{"formula": "tetragonal LiBaInSb₂", "sg": "I-4m2", "xc": "r2SCAN+rVV10", "electron effective mass in the ab plane [m₀]": 0.35, "electron effective mass along [001] [m₀]": 0.17}